DFT results

r2SCAN meta-GGA predicts that Nb36PtSi23 (space group Pmm2, No. 25) has a magnetic moment of 0.0 μB per atom. r2SCAN+rVV10 gives AgSeO3 (space group C2/m) a magnetic moment of 0.0 μB per atom.